* inverse spinel NiAl₂O₄ (space group Imma, #74): r²SCAN+U (remark: has imaginary modes) most negative phonon frequency -125 cm-1, frequency of the highest phonon mode 818 cm-1, highest zone-center longitudinal optical phonon frequency 810 cm-1
* La₂SnO₅ (space group Pnma, #62), n-type carriers: HSE06 + spin-orbit coupling thermopower S with 1e+18 carriers/cm³ at 900 K -535 uV/K, thermopower S with 1e+19 carriers/cm³ at 900 K -338 uV/K, thermopower S with 1e+20 carriers/cm³ at 900 K -156 uV/K
* BaCuTeF (space group P4/nmm, #129): r²SCAN + spin-orbit coupling (remark: The undoped crystal's own electrons and holes change the coefficient by 10 μV/K or more up to 10¹⁸ per cm³ at 900 K, and the second set's often at heavier doping and lower temperature too. Those values hang on the gap, and on giving electrons and holes the same relaxation time. r2SCAN usually makes a gap too narrow. HSE06 gives these bands a gap of 1.72 eV) intrinsic S at T = 600 K (DOS scattering model) -769 uV/K, intrinsic S at T = 900 K (DOS scattering model) -548 uV/K
* Hg₂P₃Cl (space group C2/c, #15), evaluated at temperature T = 600 K: r²SCAN frequency below which phonons contribute 50% of κ_L 42 cm-1, frequency below which phonons contribute 90% of κ_L 257 cm-1
* MgBeTe₂ (space group I4̄2d, #122), n-type carriers: HSE06 + spin-orbit coupling thermopower S with 1e+18 carriers/cm³ at 300 K -369 uV/K, thermopower S with 1e+19 carriers/cm³ at 300 K -182 uV/K, thermopower S with 1e+20 carriers/cm³ at 300 K -56 uV/K
* Ba2ZnP2 (space group Ibam), at 600 K: r²SCAN+rVV10 Λ_median of heat-carrying phonons 17 nm, median heat-carrier speed 2.0 km s⁻¹, median relaxation time τ of the heat carriers 7.1 ps
* BaCo₂Sn₂O₇ (space group C2/m, #12), evaluated at temperature T = 300 K: r²SCAN+U frequency at which the normalised accumulated lattice thermal conductivity for 100 nm crystallites reaches 50% 92 cm-1, frequency at which the normalised accumulated lattice thermal conductivity for 100 nm crystallites reaches 90% 312 cm-1
* KAuSe2 (space group P4/mbm), at 300 K: r²SCAN+rVV10 frequency below which phonons contribute 50% of κ_L 50 cm-1, frequency below which phonons contribute 90% of κ_L 82 cm-1
* Li₂CdSnS₄ (space group Pmn2₁, #31), evaluated at temperature T = 300 K: r²SCAN median group velocity of heat-carrying phonons along the direction of highest thermal conductivity 1.6 km s⁻¹, median relaxation time of heat-carrying phonons along the highest-κ direction 34 ps
* rock-salt BaTe: r²SCAN + spin-orbit coupling intrinsic S at 900 K -305 uV/K
* La₃BiO₇ (space group Cmcm, #63): r²SCAN O a-axis RMS displacement at 298 K 0.110 Å, RMS atomic displacement (O, b axis, 298 K) 0.125 Å, root-mean-square displacement of oxygen along the c axis at 298 K 0.088 Å
* Y₂(CN₂)₃ (space group R3̄c, #167), n-type carriers: r²SCAN + spin-orbit coupling thermopower S with 1e+18 carriers/cm³ at 900 K -800 uV/K, thermopower S with 1e+19 carriers/cm³ at 900 K -601 uV/K, thermopower S with 1e+20 carriers/cm³ at 900 K -403 uV/K, thermopower S with 1e+21 carriers/cm³ at 900 K -207 uV/K
* Li₄P₄O₈N₄H₄·4H₂O (space group P1̄, #2), p-type carriers: HSE06 + spin-orbit coupling (remark: The holes are so heavy that they may hop rather than move in bands, which the calculation assumes) thermopower S with 1e+18 carriers/cm³ at 900 K 749 uV/K, thermopower S with 1e+19 carriers/cm³ at 900 K 551 uV/K, thermopower S with 1e+20 carriers/cm³ at 900 K 351 uV/K, thermopower S with 1e+21 carriers/cm³ at 900 K 138 uV/K
* La₃ONS₂ (space group C2/m, #12), evaluated at temperature T = 600 K: r²SCAN median group velocity of heat-carrying phonons along the direction of lowest thermal conductivity 1.6 km s⁻¹, median lifetime of phonons carrying heat along the worst-conducting direction 10 ps
* Rb₃Rh₂Br₉ (space group P6₃/mmc, #194): r²SCAN+rVV10 ΔE_f -1.20 eV atom⁻¹
* AgSnSbS₄ (space group Imma, #74): HSE06 + spin-orbit coupling intrinsic Seebeck coefficient along the c axis at 300 K -142 uV/K, intrinsic Seebeck coefficient along the c axis at 600 K -110 uV/K, intrinsic Seebeck coefficient along the c axis at 900 K -107 uV/K